First-principles data

1. the reaction SiH3I* → SiH2I* + H* on Si-terminated NbSi2(10-12): optB88-vdW//rev-vdW-DF2 (remark: not checked against measurements; a bond is so stretched that an adsorbate may be little more than its pieces) reaction energy with each species adsorbed separately -1.09 eV
2. Si(110) with all other surface sites terminated by H, reaction Si2H5* + H* → SiH2* + SiH4(g) (elimination from an adsorbed fragment; the group's SiH3 leaves with the other site's H, and its Si atom bonds to that site) at two bonded surface atoms (Si-Si2H5 and Si-H), 1.25 nm² surface cell: r²SCAN+rVV10 (remark: not checked against measurements) energy of reaction including desorption of the gaseous product 1.67 eV, reaction energy (to the adsorbed products, before desorption) 1.51 eV, desorption energy of the gaseous byproduct 0.16 eV
3. splitting of surface-bound CH3OH into surface-bound CH2OH and one hydrogen adatom on the nickel/silicon-terminated (010) face of NiSi (b the shortest axis, c the longest): optB88-vdW//rev-vdW-DF2 (remark: not checked against measurements) reaction energy with each species adsorbed separately -0.42 eV
4. reaction Ru(Me-amd)(CO)* → Ru(CO)* + Me-amd* on Al-terminated RuAl(100), Me-amd: N,N'-dimethylacetamidinate: rev-vdW-DF2 (remark: this method puts whole depositions too far uphill) reaction energy with each species adsorbed separately 0.06 eV
5. a-SiO2 slab with 4.1 surface OH per nm², reaction [C5H9O2]* + MoCl5 → Cl* + [C5H9O2]MoCl4 at a full inhibitor layer of pivalic acid (bound by tBuCOOH + OH* → C5H9O2* + H2O; 2.8 per nm²), less one molecule per cell,, 1.45 nm² surface unit cell: r²SCAN+rVV10 (remark: not checked against measurements; one patch of a glass that a learned potential made; the slab has a lower form) energy of the adsorbed products relative to the separated reactants -0.27 eV, ΔEr for non-interacting reactants going to non-interacting products 0.00 eV
6. hydrogenated a-Si containing 10 atomic percent hydrogen (represented by H12Si108), reaction Si-H + HF → Si-F + H2 of one molecule with one Si-H bond, site-averaged over 3 representative bonds: PBE0-D3(BJ) on r²SCAN+rVV10 geometries (remark: the same calculation in r2SCAN+rVV10 missed its lab check on reaction energies; a learned potential made the glass; some cells of the glass have a lower form) reaction energy (relative to the gas-phase molecule and pristine glass, by-product in the gas phase, negative if exothermic) -0.78 eV
7. elementary step cyclo[C(CHCH)CCHCHCHCH]* → cyclo[C(CCH)CCHCHCHCH]* + H* on the Ru(10-15) surface: rev-vdW-DF2 (remark: not checked against measurements) reaction energy with each species adsorbed separately -0.40 eV
8. Al(N(CH3)2)2(acac)* dissociation into Al(N(CH3)2)2* and acac* on Al/Ni-terminated NiAl(110), acac: acetylacetonate: optB88-vdW//rev-vdW-DF2 (remark: this method puts whole depositions too far uphill) reaction energy with each species adsorbed separately 0.63 eV
9. transformation of surface-bound Ta(NH)F4 into surface-bound Ta(HF)NF3 on the nitrogen-terminated (10-11) face of epsilon-TaN: rev-vdW-DF2 (remark: this method puts whole depositions too far uphill) reaction energy with each species adsorbed separately 1.16 eV
10. bare Cu(111) slab, reaction Ru(EtCp)2 → C14H17Ru* + H* (by C-H scission; Ru(EtCp)2 = bis(ethylcyclopentadienyl)ruthenium) at a full inhibitor layer of methanethiol (bound by MeSH → CH3S* + ½ H2; 6.1 per nm²), less one molecule per cell,, 1.48 nm² surface unit cell: r²SCAN+rVV10 (remark: not checked against measurements; the inhibitors move aside, over an unknown barrier) energy of the adsorbed products relative to the separated reactants 0.16 eV
11. the reaction HCl* + O* → OH* + Cl* on Rh(111): rev-vdW-DF2 (remark: not checked against measurements) reaction energy with each species adsorbed separately -1.23 eV
12. otherwise H-covered Ge(001) with a (2×1) reconstruction, reaction SiH3* + H* → SiH2* + H2(g) (elimination from an adsorbed fragment; the group's H leaves with the other site's H) at neighbouring atoms of two dimers in one row (Ge-SiH3 and Ge-H), surface cell area 2.56 nm²: RPBE//r²SCAN+rVV10 (remark: not checked against measurements; the path's product lies well above the lowest) overall reaction energy, products separated 1.84 eV, E_rxn, adsorbed final state, no desorption 1.90 eV, desorption energy E_des (gaseous product) -0.06 eV
13. decomposition of adsorbed CHNH2 to adsorbed NH2 and adsorbed CH on Al/Rh-terminated RhAl(110): RPBE//rev-vdW-DF2 (remark: not checked against measurements) reaction energy with each species adsorbed separately 0.36 eV
14. the reaction N2H4* → 2 NH2* on Ir(111): optB88-vdW//rev-vdW-DF2 (remark: not checked against measurements) reaction energy with each species adsorbed separately -1.18 eV
15. MoOCl4* → MoOCl3* + Cl* on Mo(321): rev-vdW-DF2 (remark: this method puts whole depositions too far uphill) reaction energy with each species adsorbed separately -1.63 eV
16. splitting of surface-bound SiCl3N(CH3)2 into surface-bound N(CH3)2 and SiCl3 on the Si-terminated (210) face of TiSi (b shortest, a longest): RPBE//rev-vdW-DF2 (remark: not checked against measurements) reaction energy with each species adsorbed separately -0.51 eV
17. a-Si3N4 slab terminated by NH2 (4.3 nm⁻²) and NH (4.3 nm⁻²), reaction N-H* + MoF6 → N-MoF5* + HF, 1.16 nm² surface unit cell: HSE06-D3(BJ)//r²SCAN+rVV10 (remark: not checked against measurements; its edge-sharing tetrahedra may be unusually reactive; one patch of a glass that a learned potential made; the slab has a lower form) energy of the adsorbed products relative to the separated reactants -0.89 eV, ΔEr for non-interacting reactants going to non-interacting products -0.64 eV, desorption energy E_des of the gas-phase product 0.25 eV
18. glassy La2O3, reaction La-O + HF → La-F + H-O of one molecule with one La-O bond, one typical site with d(La–O) = 2.39 Å, CN(attacked La) = 6 O, CN(leaving O) = 4 La, ∠La–O–La = 91°, 99° and 159° to this bond: PBE0-D3(BJ) on r²SCAN+rVV10 geometries (remark: the same calculation in r2SCAN+rVV10 missed its lab check on reaction energies; a learned potential made the glass; other bonds change too; the search is unsure in glasses with a metal; the molecule falls apart with no barrier; the attacked bond doesn't fully break) ΔEr with respect to the isolated gas molecule and the empty glass host (exothermic if < 0) -1.41 eV
19. reaction SiI3CH2CHCH2* → CH2CHCH2* + SiI3* on Si-terminated PtSi(011) (axes b < a < c): rev-vdW-DF2 (remark: not checked against measurements; a pose with a barely broken bond is lower) reaction energy with each species adsorbed separately -0.56 eV
20. bare TiN(100) slab, reaction MoCl5 → MoCl4* + Cl* at a full inhibitor layer of trichloro(propyl)silane (bound by Si(nPr)Cl3 → SiC3H7Cl2* + Cl*; 1.7 per nm²), less one molecule per cell,, 1.78 nm² surface unit cell: optB88-vdW//r²SCAN+rVV10 (remark: not checked against measurements; its electronic state is in doubt) energy of the adsorbed products relative to the separated reactants -5.25 eV
21. dissociation of adsorbed SiCl3CH3 into SiCl2CH3* and Cl* on Si-terminated Mo3Si(110): optB88-vdW//rev-vdW-DF2 (remark: not checked against measurements) reaction energy with each species adsorbed separately -0.82 eV
22. dissociation of CNH* into NH* and C* on Si-terminated RhSi(011) (MnP structure, lattice parameters b < a < c): r²SCAN+rVV10//rev-vdW-DF2 (remark: not checked against measurements) reaction energy with each species adsorbed separately 1.24 eV
23. CH3Br* → CH3* + Br* on C49 TiSi2(021) (Si-terminated, a < c < b setting): r²SCAN+rVV10//rev-vdW-DF2 (remark: not checked against measurements) reaction energy with each species adsorbed separately -2.51 eV
24. Cl-terminated Si0.5Ge0.5(100)-(2×1) surface with one Cl per dimer atom, etch step (*Ge)GeCl3 → *GeCl + GeCl2(g) (GeCl2 leaving; once the site has reacted with 2 Cl2), initial coordination shell of one Ge at the site: 3 Cl at 2.17, 2.17 and 2.18 Å, 1 Ge at 2.57 Å, supercell area 1.22 nm²: RPBE//r²SCAN+rVV10 (remark: r2SCAN+rVV10 missed its lab check on desorption; includes the strain of a crowded layer; one random arrangement of the alloy) ΔE_rxn including desorption of the products -1.35 eV, desorption energy of the product molecule -0.23 eV
25. transfer of one hydrogen atom from adsorbed Mo(NH)Br2 to the Mo/N-terminated β-Mo2N(001) surface to leave adsorbed MoNBr2: optB88-vdW//rev-vdW-DF2 (remark: this method puts whole depositions too far uphill) reaction energy with each species adsorbed separately -0.13 eV
26. elementary step SiF2CH3* + * → CH3* + SiF2* on W(110): r²SCAN+rVV10//rev-vdW-DF2 (remark: not checked against measurements) reaction energy with each species adsorbed separately -0.33 eV
27. amorphous SiOₓ with x = 1.5 (modelled as Si44O66), reaction Si-Si + H2O → Si-OH + H-Si of one molecule with one Si-Si bond, at one 2.42 Å bond picked for a low transition state and for a low product, with the attacked Si bonded to 2 O and 2 Si, and the leaving Si to 2 O and 2 Si at angles of 102°, 111° and 117° to the bond: r²SCAN+rVV10 (remark: this method missed its lab check on reaction energies; the glass is a bond-switching model) ΔEr with respect to the isolated gas molecule and the empty glass host (exothermic if < 0) -1.50 eV
28. CH3N(C)CH2C(CH2)O* → CH3N(C)CH2C(CH)O* + H* on Ni(111): r²SCAN+rVV10//rev-vdW-DF2 (remark: not checked against measurements) reaction energy with each species adsorbed separately 0.13 eV
29. reaction Al(CH3)2Cl* + IrCl(CO)3* → Al(CH3)2Cl2* + Ir(CO)3* on the Al/Ir-terminated IrAl(110) surface: r²SCAN+rVV10//rev-vdW-DF2 (remark: this method puts whole depositions too far uphill) reaction energy with each species adsorbed separately -0.04 eV
30. a-HfO2 slab with 6.7 surface OH per nm², reaction Hf(NMe2)4 → Hf(NMe2)3* + NMe2* (Hf(NMe2)4 = tetrakis(dimethylamido)hafnium), 1.19 nm² surface unit cell: optB88-vdW//r²SCAN+rVV10 (remark: not checked against measurements; one patch of a glass that a learned potential made) energy of the adsorbed products relative to the separated reactants -1.18 eV
31. SiFCH3(ads) → SiCH3(ads) + F(ads) on hexagonal MoSi2(10-11) (Si termination): optB88-vdW//rev-vdW-DF2 (remark: not checked against measurements) reaction energy with each species adsorbed separately -0.05 eV
32. dissociation of adsorbed Al(CH3)3Br into Al(CH3)3* and Br* on Al-terminated Al3Ta(110): rev-vdW-DF2 (remark: this method puts whole depositions too far uphill) reaction energy with each species adsorbed separately -0.45 eV